{"formula": "amorphous InGaZnO4 generated with a cooling rate of 3 K/ps", "case": "O atom (bonded to 3 In and 1 Zn; 3.50 Å from the defect) at an O vacancy holding two H (charge +2; as one H on metal and a hydroxyl; the missing O was bonded to 2 In and 1 Ga; nearest metals Ga at 1.9 Å, In at 2.0 Å, In at 2.3 Å, Ga at 3.3 Å and Zn at 3.6 Å)", "xc": "LAK on r²SCAN geometries", "remark": "such values missed their lab check; a learned potential made the glass; the sign means little, as η is near 1", "NQCC C_Q for ¹⁷O [MHz]": 2.49}
{"formula": "quartz (SiO2)", "sg": "#154", "case": "P in an interstitial position (P_{i}), using elemental reference phases for the atomic chemical potentials", "xc": "r²SCAN with HSE06 band edges", "remark": "a lower state may be missing; not checked against measurements", "midgap formation energy [eV]": 4.64, "thermodynamically stable charge state at EF = E_VBM + Eg/2 [e]": 0.00}
{"formula": "the reaction SiBr* → Br* + Si* on W(110)", "xc": "harmonic transition-state theory on optB88-vdW//rev-vdW-DF2", "remark": "the same calculation in rev-vdW-DF2 missed its lab check on barriers; the saddle is mainly another motion than the bond's breaking", "base-10 logarithm of the forward reaction rate constant in s⁻¹ at 200 °C": 9.2, "base-10 logarithm of the forward reaction rate constant in s⁻¹ at 300 °C": 9.7, "base-10 logarithm of the forward reaction rate constant in s⁻¹ at 400 °C": 10.1, "log10 of the reverse reaction rate per site in s⁻¹ at unit coverages and 300 °C": 2.8}
{"formula": "a-HfO2 slab with 6.7 surface OH per nm²", "case": "reaction [C2F3O2]* + HfCp(NMe2)3 → NMe2* + [C2F3O2]Hf(C5H5)(NMe2)2* (HfCp(NMe2)3 = (cyclopentadienyl)tris(dimethylamido)hafnium) at a full inhibitor layer of CF3COOH (bound by CF3COOH + OH* → C2O2F3* + H2O; 4.2 per nm²), 1.19 nm² periodic slab model", "xc": "ωB97M-V//r²SCAN+rVV10", "remark": "not checked against measurements; one patch of a glass that a learned potential made", "reaction energy from the separated reactants to the adsorbed products [eV]": -0.39}
{"formula": "reaction MoH(Cp)* → MoH* + (Cp)* on Mo(110)", "xc": "optB88-vdW//rev-vdW-DF2", "remark": "the same calculation in rev-vdW-DF2 missed its lab check", "activation energy (Ea) relative to the adsorbed reactant state [eV]": 0.37}
{"formula": "bixbyite In2O3", "sg": "Ia-3", "case": "Fe on In's site, charge +1, spin 2, on the In site with 6 O at a mean 2.19 Å, about C2 symmetry, nucleus: In with 6 O at 2.17 to 2.21 Å, 3.36 Å from the atom with the most spin, mean of 2 alike", "xc": "PBEsol on HSE06 geometries", "CQ(¹¹⁵In) [MHz]": 159, "∫(ρ↑ − ρ↓) dV over the atom's Voronoi cell [electrons]": 0.004}
{"formula": "ferroelectric LiTaO3", "sg": "R3c", "case": "Ru on Li's site, in the growth that favours it most, with chemical potentials relative to the elements of 0 eV for Ru and -2.96 eV for Li", "xc": "r²SCAN with HSE06 band edges + a polaron self-interaction correction", "remark": "not checked against measurements", "formation energy in the 0 charge state with the Fermi level at the valence band maximum [eV]": 2.55}
{"formula": "the reaction Si2H6* + Cl* → SiH3SiH2* + HCl* on Si-terminated tetragonal WSi2(112)", "xc": "r²SCAN+rVV10//rev-vdW-DF2", "remark": "not checked against measurements", "ΔE_rxn (species adsorbed separately) [eV]": 0.62}
{"formula": "SiHMe3 adsorbed on β-Si3N4(0001) with 6.0 OH and 6.0 NH per nm²", "case": "coverage 0.67 per nm², intact", "xc": "HSE06-D3//r²SCAN+rVV10", "remark": "not checked against measurements; the surface is metastable, as it has a lower form", "binding energy to the surface (negative if bound) [eV]": -0.64}
{"formula": "boron interstitial at the coincident-site interface joining RuAl(110) to the Ta-terminated WC-type TaN(0001) face", "case": "most stable solute position, Γ = 1/1.51 atoms/nm², 6:10 interface supercell, twisted by 24.7°, TaN lattice strained 1.6% and -0.5%", "xc": "r²SCAN", "remark": "an idealized interface, with no sites tried inside the TaN", "shortest B-Al distance from the solute [angstrom]": 2.08, "shortest B-Ru distance from the solute [angstrom]": 2.13, "shortest B-Ta distance from the solute [angstrom]": 2.27, "Bader charge on the B solute atom [e]": -1.75, "boron solute atomic volume from Voronoi analysis [Å3]": 9.7}
{"formula": "amorphous In-Ga-Zn oxide (In:Ga:Zn = 1:4:1)", "case": "Ga atom (bonded to 4 O at 1.82 to 1.88 Å), defect-free, quenched sample 1", "xc": "HSE06 on r²SCAN geometries", "remark": "such values missed their lab check; a learned potential made the glass", "C_Q (e²qQ/h) of ⁷¹Ga [MHz]": 19.0}
{"formula": "surface reaction CH3CH2CH_ads → CH3CH2C_ads + H_ads on single-crystal Ir(111)", "xc": "harmonic transition-state theory on rev-vdW-DF2", "remark": "this method missed its lab check on barriers; the saddle is mainly another motion than the bond's breaking", "base-10 logarithm of the forward reaction rate constant in s⁻¹ at 200 °C": 11.9, "base-10 logarithm of the forward reaction rate constant in s⁻¹ at 300 °C": 12.0, "base-10 logarithm of the forward reaction rate constant in s⁻¹ at 400 °C": 12.1, "log10 of the reverse reaction rate per site in s⁻¹ at unit coverages and 300 °C": 2.9}
{"formula": "subsurface O interstitial in Pd(100)", "case": "1.6 × 10¹⁴ O atoms/cm², most stable position down to a depth of 2.15 Å", "xc": "r²SCAN+rVV10 on rescaled rev-vdW-DF2 geometries", "remark": "the same calculation in rev-vdW-DF2 missed its lab check on pure metals", "energy change on absorbing O from H2O(g) and releasing H2(g) (negative if energetically favourable) [eV]": 2.20, "ΔE relative to on-surface O [eV]": 1.27}
{"formula": "the reaction IrCl3* + H* → IrCl2* + HCl* on Si-terminated IrSi(011) (axes b < a < c)", "xc": "harmonic transition-state theory on optB88-vdW//rev-vdW-DF2", "remark": "the same calculation in rev-vdW-DF2 missed its lab check on barriers; a lower path, on which other bonds change too, may exist", "log10 of the reverse reaction rate per site in s⁻¹ at unit coverages and 300 °C": 7.5}
{"formula": "gaseous TiF2", "case": "name: titanium difluoride", "xc": "PBE0-D3(BJ)//ωB97X-D3(BJ)", "remark": "the singlet is spin-contaminated, so the true gap is probably about twice this", "ΔE_elec(singlet − triplet) [eV]": 0.42}
{"formula": "gaseous SCl2", "case": "name: sulfur dichloride", "xc": "r²SCAN-D4//ωB97X-D3(BJ)", "adiabatic ionization energy (AIE) [eV]": 9.19}